| crystal | symmetry | system | functional | λ<sub>e</sub>-ph |
|---|---|---|---|---|
| Sc<sub>5</sub>Ru<sub>3</sub> | P6<sub>3</sub>/mcm, No. 193 | - | linear response in r²SCAN | 0.60 |
| Ti<sub>5</sub>ON<sub>4</sub> | I4/m, No. 87 | spin-orbit: if heavy | linear response in r²SCAN | 0.74 |